Calculated properties

With DFT (r2SCAN), we obtain for LuCuAl (P-62m) a volume of 17.9 Å³/atom.